Computed values

FeRh₂ in No. 8 by r2SCAN => ρλ along the worst axis 28.6 ×10⁻¹⁶ Ω m²
NiPt₆Si₂ in No. 12 by r2SCAN => ρλ along the worst axis 15.4 ×10⁻¹⁶ Ω m²